First-principles data

| formula | symmetry | case | theory | remark | result |
|---|---|---|---|---|---|
| H elimination from adsorbed Rh(CH$_2$CHCH$_2$)(CO)$_2$ to adsorbed Rh(CH$_2$CHCH)(CO)$_2$ on Si-terminated RhSi(011) (MnP-type, lattice axes b < a < c) carrying 7.6 I/nm² | - | 1.58 nm² cell | RPBE//rev-vdW-DF2 | the layer rearranges into a higher form than its reference, and a lower one may exist; only an estimate, as no saddle converged | TS energy vs. gas-phase reactant 5.13 eV |
| (0001) surface of β-Si$_3$N$_4$ covered with NH$_2$ (6.0 nm⁻²) and NH (6.0 nm⁻²) | - | reaction Al-N-H* + SiH2Cl2 → Al-N-SiH2Cl* + HCl (next cycle's ligand exchange; following N-H* + AlMe3 → N-AlMe2* + CH4 and then N-AlMe2* + NH3 → N-AlMe(NH2)* + CH4 and then N-AlMe(NH2)* + NH3 → N-Al(NH2)2* + CH4; the grafted Al is bonded to one N and two NH2 of the surface), 1.50 nm² cell | transition-state theory on rev-vdW-DF2//r2SCAN+rVV10 | r2SCAN+rVV10 missed its lab check on barriers; the products lie above the transition state | log10(k/s⁻¹) from the adsorbed state at 100 °C 6.2; log10(k/s⁻¹) from the adsorbed state at 200 °C 7.4; log10(k/s⁻¹) from the adsorbed state at 300 °C 8.2; log10(k/s⁻¹) from the adsorbed state at 400 °C 8.7 |
| diamond (C) | - | Li interstitial, neutral, 1 unpaired electron, 1e20 defects/cm³ | PBEsol (partly with r2SCAN force constants) + T-matrix and Boltzmann transport | the same calculation in r2SCAN missed its lab check; leaves out scattering by the defect's spin or reorientation; from a small supercell, whose images affect the defect strongly | phonon thermal conductivity at 300 K including only the defect's force-constant perturbation and not its mass 1040 W/(m K) |
| Si–Si bond rupture on H₂O attack in aqueous medium (silicon represented by the cluster Si(SiH$_3$)(OH)$_2$–SiH$_3$) | - | 2 further explicit waters, in pure water, an alternative to the lowest path found, direct path with no adduct | ωB97M-V/SMD//B3LYP-D4 | this method missed its lab check | largest free energy barrier at 25 °C measured from the reactants or any preceding minimum 99.5 kJ/mol |
| amorphous indium gallium zinc oxide with an atomic ratio of In:Ga:Zn = 1:2:1 | - | O atom (bonded to 1 In and 2 Ga; 2.86 Å from the defect) at interstitial H (charge -1; as H on metal; nearest metals Ga at 1.6 Å, Zn at 2.6 Å, Ga at 2.8 Å, Zn at 2.9 Å and In at 3.0 Å) | HSE06 on r2SCAN geometries | such values missed their lab check; a learned potential made the glass; usually not the lowest form at this charge; includes a lasting rearrangement of the glass | NQCC C_Q for ¹⁷O 5.68 MHz |
| single Ir adatom on Pt(111) with both in-plane lattice constants reduced by 3% | - | - | RPBE | the same calculation in r2SCAN+rVV10 missed its lab check on metal adatoms | adatom binding energy relative to the free atom (negative = bound) -3.957 eV |
| Al at the coincidence boundary between Mo (110) and Ti (0001) | - | one solute atom per 1.05 nm², matched at 15:14 surface cells, rotated by 0.4°, Ti strained by 1.4% and -0.6% | RPBE | the same calculation in r2SCAN missed its lab check; an idealized interface, with no sites tried inside the Ti; the partner has distorted; a lower, rearranged form isn't counted; may depend strongly on the coverage; the host has moments that may be an artifact | Rice-Wang strengthening energy per solute atom (positive = strengthening, negative = embrittling), solute remaining on the Ti surface 0.91 eV |
| Ga-Zn-O in the amorphous phase (Ga:Zn at. ratio 1:2) | - | Zn atom (bonded to 3 O; 2.41 Å from the defect) at an O vacancy (charge +2; the missing O was bonded to 4 Zn; nearest metals Zn at 1.9 Å, Zn at 2.1 Å, Zn at 2.4 Å, Zn at 3.0 Å and Zn at 3.3 Å) | r²SCAN | not checked against measurements; a learned potential made the glass; without the cell's charged background, about 0.2 eV higher per unit of positive charge; with the core hole its sign may differ | Zn 1s binding energy shift without final-state effects, relative to the Zn average in the defect-free film 0.76 eV; change in the atom's initial-state Zn 1s binding energy on introducing the defect -0.17 eV |
| isolated Rh adatom on H-terminated Si(100)-(2×1) (one H per dimer atom) | - | - | rev-vdW-DF2 | the same calculation in r2SCAN+rVV10 missed its lab check on metal adatoms; the adatom is metastable, as it's lower once it enters or rearranges the surface; it lies within the top layers, so is no ordinary adatom | adatom binding energy relative to the free atom (negative = bound) -4.853 eV |
| fluorinated monoclinic HfO2(-111), with 18.3 F per nm² | - | band of the Hf-F stretch of F bonded to two Hf (mixed with the skeletal bend at Hf bonded to four F and three O; skeletal bend at Hf bonded to three F and four O; the lower in wavenumber of 2 such; 3 modes per cell), 1.3 nm² cell | rev-vdW-DF2 | not checked against measurements; less sure, as it couples to atoms that were held | infrared intensity per cell for polarization perpendicular to the surface 9.3 km/mol |
| aqueous [Sr(C3H3O4)(H2O)6]⁺ | - | dodecahedral, singlet, ligand bound by 2 carboxyl O, protonated at carboxyl O; ligand, in any protonation state: malonate | B3LYP-D4/C-PCM with 12 explicit outer waters | - | average Sr–O(carboxyl) bond length 2.686 Å; mean strontium–oxygen distance for inner-sphere water ligands 2.643 Å; H-bond count with outer waters (solute as donor) 12; number of hydrogen bonds accepted from outer-sphere water molecules 5 |
| In-Ga-O in the amorphous phase (In:Ga at. ratio 1:1) | - | O atom (bonded to 1 In and 2 Ga; 2.96 Å from the defect) at an O vacancy holding one H (charge +1; as H on metal; the missing O was bonded to 1 In and 2 Ga; nearest metals Ga at 1.9 Å, In at 2.2 Å, Ga at 2.4 Å, Ga at 2.9 Å and Ga at 3.5 Å) | r²SCAN | such values missed their lab check; a learned potential made the glass | NQCC C_Q for ¹⁷O 5.19 MHz; electric-field-gradient (EFG) asymmetry η 0.15 |
| penetration of atomic nitrogen into the aluminum-terminated (110) surface of Al$_3$Ta | - | the most weakly bound atom of an adsorbed layer of 4.3 N atoms/nm² (3 per cell), with the others left on the surface, from its most stable site up to 2.15 Å deep to that 2.15 to 5 Å deep | BEEF-vdW on rescaled rev-vdW-DF2 geometries | not checked against measurements | overall ΔE‡ (no ZPE correction) 1.65 eV |
| amorphous indium gallium zinc oxide with an atomic ratio of In:Ga:Zn = 1:3:6 | - | O atom (bonded to 4 Zn; 3.06 Å from the defect) at an O vacancy holding one H (charge -1; as H on metal; the missing O was bonded to 1 In, 1 Ga and 2 Zn; nearest metals Zn at 1.5 Å, Ga at 1.7 Å, Zn at 2.0 Å, In at 2.6 Å and Ga at 3.5 Å) | HSE06 on r2SCAN geometries | such values missed their lab check; a learned potential made the glass; metals trap two of the electrons, and in HSE06 such forms are almost never as stable as charge +1 | NQCC C_Q for ¹⁷O -0.85 MHz |
| Rh(hfac) adsorbed on Rh(100) | - | hfac: hexafluoroacetylacetonate | rev-vdW-DF2 | a bond is so stretched that an adsorbate may be little more than its pieces | shortest bond from adsorbate Rh to surface Rh 2.51 Å; d(O_ads–Rh_surf), shortest 2.02 Å; d(C_ads–Rh_surf), shortest 2.12 Å; max. O-C bond length (adsorbate) 1.34 Å; maximum C–C bond distance in the adsorbate 1.54 Å; max. C-F bond length (adsorbate) 1.36 Å |
| the gas-phase dissociative electron attachment e⁻ + Zr(iPr)Cl3 → ZrCl3 + iPr⁻ | - | - | CCSD(T)//ωB97X-D3(BJ) | not checked against measurements | thermodynamic threshold (T = 0 K) 2.98 eV |
| α-cristobalite SiO2(101) with 4.9 single silanols per nm² | - | band of the symmetric N-C stretch of CH3 bonded to N (2 modes per cell) at the reacting site after the step O-H* + Mo(NMe2)4 → O-Mo(NMe2)3* + HNMe2, 1.6 nm² cell | GGA-PBEsol | such values missed their lab check in r2SCAN+rVV10; the product may have lower forms | intensity-weighted mean harmonic frequency 915 1/cm |
| theta-Al$_2$O$_3$ | C2/m | complex formed by a substitutional N impurity at the O site and an Al monovacancy, charge -2, spin 1, on the Al site with 4 O at a mean 1.77 Å and the O site with 3 Al at a mean 1.83 Å, about Cs symmetry, nucleus: O with 4 Al at 1.81 to 2.09 Å, 2.44 Å from the atom with the most spin | HSE06 | - | spin-up minus spin-down p occupation in the atom's PAW sphere 0.059 electrons |
| interstitial H in amorphous In2O3 (in cells of 150 atoms) | - | charge -1, as a hydroxyl whose O is bonded to In at 2.16 Å, In at 2.24 Å, In at 2.27 Å, with the next O 2.27 Å from H | r²SCAN | a learned potential made the glass; this method's wavenumbers just missed their lab check | O-H stretching vibration wavenumber without anharmonic correction 3632 1/cm; length of the O–H bond 0.966 Å; Bader charge on H 0.51 e |
| HfZrO4 | Pc | Al on Zr's site next to W on Hf's site, polar orthorhombic phase, Hf and Zr in alternate (001) planes, charge -3, spin 1, about C1 symmetry, nucleus: O with 1 Hf at 2.10 Å, 1 W at 2.11 Å and 2 Zr at 2.14 to 2.20 Å, 2.11 Å from the atom with the most spin | r2SCAN on HSE06 geometries | in a test radical the isotropic part was over 25% off the all-electron value | isotropic ¹⁷O hyperfine constant A$_{iso}$ -2.42 MHz; A$_{dip}$(¹⁷O) (A∥ = A$_{iso}$ + 2A_dip) 2.33 MHz |
| RhAl | Pm-3m | I trapped at a vacancy of Al, I next to 8 Rh and 6 Al, including the vacancy's formation, I taken from I2 gas, removed Al referred to the pure element | r²SCAN | not checked against measurements | energy of solution ΔE$_{sol}$ (ZPE not included) 7.17 eV; ZPE-corrected solution energy 7.19 eV |
| MgO | - | complex formed by a substitutional B impurity at the Mg site and a substitutional N impurity at the O site, charge -1, spin 1/2, about Cs symmetry, nucleus: O with 6 Mg at 2.02 to 2.12 Å, 4.02 Å from the atom with the most spin | PBEsol on HSE06 geometries | this charge is never the stable one | isotropic ¹⁷O hyperfine constant A$_{iso}$ -14.1 MHz; A$_{dip}$(¹⁷O) (A∥ = A$_{iso}$ + 2A_dip) -0.49 MHz; eQV_zz/h at the ¹⁷O nucleus 0.33 MHz; Voronoi spin population of the atom 0.005 electrons |
| clean (110) surface of tungsten | - | one impact of a neutral 25 eV H atom, incident along the normal, on a line that passes 0.87 Å from W at the top and 0.84 Å from W 2.1 Å below the top, slab at 0 K, depths below the host's highest atom, negative above it | r2SCAN molecular dynamics | one trajectory, not a mean; leaves out the loss to the electrons, which may be larger | slab KE at t = 55.2 fs 0.86 eV |
| amorphous Ga-Zn oxide (Ga:Zn = 1:1) | - | O atom (bonded to 1 Ga and 2 Zn; 3.46 Å from the defect) at an O vacancy (charge 0; the missing O was bonded to 1 Ga and 3 Zn; nearest metals Zn at 1.4 Å, Zn at 1.8 Å, Zn at 2.1 Å, Ga at 2.2 Å and Ga at 3.5 Å) | LAK on r2SCAN geometries | such values missed their lab check; a learned potential made the glass | NQCC C_Q for ¹⁷O 3.98 MHz |
| SrF2 | Fm-3m | fluorite-type structure, in shear on (001) along [100], other stresses relaxed | r²SCAN | past the first instability in r2SCAN | ΔV/V$_0$ at shear strain γ = 28% 2.1 %; ΔV/V$_0$ at shear strain γ = 31.5% 2.7 %; ΔV/V$_0$ at shear strain γ = 35% 3.3 %; ΔV/V$_0$ at shear strain γ = 38.5% 4.0 %; ΔV/V$_0$ at shear strain γ = 42% 4.7 %; ΔV/V$_0$ at shear strain γ = 45.5% 5.4 % |
| HfN | Fm-3m | in tension along [110], other stresses relaxed | GGA-PBEsol | - | σ$_{true}$ (tension, ε = 15%) 40.3 GPa; σ$_{true}$ (tension, ε = 17.5%) 43.7 GPa |
| amorphous-phase Na$_2$Si$_2$O$_5$ | - | reaction Si-O + HF → Si-F + H-O of one molecule with one Si-O bond, at one 1.61 Å bond picked as typical, with the attacked Si bonded to 4 O, and the leaving O to 2 Si at an angle of 162° to the bond | rev-vdW-DF2 on r2SCAN+rVV10 geometries | barely checked against measurements; a learned potential made the glass; other bonds change too; probably about 0.2 eV too low, to judge by coupled cluster on molecules; the search is unsure in glasses with a metal; leaves out any barrier to the bond's final parting; a higher saddle may lie on the way | transition state energy E$_{TS}$ (referenced to the free gas and pristine glass) 0.95 eV |
| AlN | - | complex formed by a substitutional Ca impurity at the Al site and a substitutional Zr impurity at the Al site, charge 0 | r²SCAN | - | Bader atomic charge at a single N site (distance to defect centre: 1.4 Å) -2.06 e; Bader atomic charge at a single N site (distance to defect centre: 2.1 Å) -2.21 e; average Bader charge of 2 N atoms 2.7 Å from the defect center -2.31 e; average Bader charge of 2 N atoms 3.2 Å from the defect center -2.19 e; Bader atomic charge at a single N site (distance to defect centre: 3.7 Å) -2.32 e; Bader atomic charge at a single Al site (distance to defect centre: 3.8 Å) 2.39 e |
| NH$_2$* + O* → NH* + OH* on Al/Cu-terminated η2-CuAl(001) (b < c < a setting) | - | - | optB88-vdW//rev-vdW-DF2 | not checked against measurements | reaction energy E$_{rxn}$, non-interacting separate adsorbates 0.80 eV |
| In-Ga-O in the amorphous phase (In:Ga at. ratio 2:1) | - | In atom (bonded to 5 O; to 6 O without the defect; 2.18 Å from the defect) at an O vacancy with one H 2.8 Å away (charge -1; as H on metal; the missing O was bonded to 2 In and 2 Ga; the metals nearest to the vacant site are In at 1.8 Å, Ga at 1.9 Å, In at 2.2 Å, Ga at 2.5 Å and Ga at 3.6 Å) | LAK on r2SCAN geometries | such values missed their lab check, which had only other elements; a learned potential made the glass; metals trap two of the electrons, and in HSE06 such forms are almost never as stable as charge +1; includes a lasting rearrangement of the glass; the sign means little, as η is near 1 | nuclear quadrupole interaction constant C_Q(¹¹⁵In) -178 MHz |
| 4H-SiC | P6$_3$mc | complex formed by a substitutional Ga impurity at the Si site and the H interstitial, 4H polytype, charge -1, spin 1/2, on the quasi-cubic site of Si, about Cs symmetry, nucleus: Si with 4 C at 1.85 to 1.90 Å, 3.9 Å from the atom with the most spin, mean of 2 alike | r2SCAN on HSE06 geometries | this charge is never the stable one; the isotropic part lacks core polarization | ²⁹Si Fermi contact term -35.9 MHz; silicon-29 dipolar hyperfine coupling constant (A∥ − A$_{iso}$)/2 -4.16 MHz |
| In-Ga-O in the amorphous phase (In:Ga at. ratio 1:2) | - | Ga atom (bonded to 5 O; 3.92 Å from the defect) (the higher in coupling of 2 such) at an O vacancy holding one H (charge +1; as H on metal; the missing O was bonded to 3 In and 1 Ga; nearest metals Ga at 1.9 Å, In at 2.1 Å, In at 2.3 Å, In at 2.7 Å and In at 3.6 Å) | r²SCAN | such values missed their lab check; a learned potential made the glass | ⁷¹Ga C_Q -11.4 MHz; electric-field-gradient (EFG) asymmetry η 0.65 |